Ba2NiRhGa6 (No. 166) was studied in r2SCAN, where its states at the Fermi level per eV per atom of its element (Ba 5d) equals 0.25, its states at the Fermi level per eV per atom of its element (Ni 3d) equals 0.34, its states at the Fermi level per eV per atom of its element (Rh 4d) equals 0.54, its states at the Fermi level per eV per atom of its element (Ga 4s) equals 0.039 and its states at the Fermi level per eV per atom of its element (Ga 4p) equals 0.31.

CaZn2Ga2 (No. 139) was studied in r2SCAN, where its interband ε2 (3 eV) equals 17 and its interband ε2 (5 eV) equals 5.7.

Zr4AsN2S (No. 187) was studied in r2SCAN, where its unscreened plasma energy of free electrons equals 4.30 eV, its least unscreened plasma energy over polarisations equals 3.25 eV, its lowest plasmon equals 20.21 eV, its plasmonic quality −ε1/ε2 at 633 nm equals 0.13, its sunlight absorbed by an opaque piece equals 43 % and its daylight through a 10 nm film equals 26 %.

FeNiAs (P4/nmm) was studied in r²SCAN+SOC, where its spin magnetisation equals 0.81 T.

Within r2SCAN, CaPd2Zn3 (No. 63) is found to have a states at the Fermi level of 0.36 per eV per atom.

Rb3ReH8 (No. 121) was studied in r2SCAN, where its energy above hull equals 0.0 meV/atom, its cohesive energy equals 2.68 eV/atom, its density equals 4.21 g/cm³ and its formation energy with spin-orbit coupling equals -0.301 eV/atom.

Within r²SCAN+rVV10, HfNbS4 (C2/m) is found to have a states at Fermi level with spin-orbit coupling of 0.39 per eV per atom and a cohesive energy with spin-orbit coupling of 5.66 eV/atom.

Be2C (Fm-3m) was studied in r2SCAN, where its distance to the next valence band equals 0.00 eV.

Within r²SCAN+rVV10, CaLa6Te8 (No. 225) is found to have an interband ε2 (0.5 eV) of 0.73, an interband ε2 (0.75 eV) of 0.92, an interband ε2 (1 eV) of 3.9, an interband ε2 (1.25 eV) of 2.2, an interband ε2 (1.5 eV) of 1.9 and an interband ε2 (2 eV) of 2.2.

Within r2SCAN, Fe6NiPt (Cmmm) is found to have a nearest neighbours (Fe–Ni) of 2.47 Å, a nearest neighbours (Fe–Fe) of 2.48 Å and a nearest neighbours (Fe–Pt) of 2.53 Å.

Sc4MgGa3 (No. 166) was studied in r2SCAN, where its volume equals 19.4 Å³ per atom.

Cs2KV2F7 (No. 139) was studied in r²SCAN+U, where its mean electron mass equals 0.51 electron masses.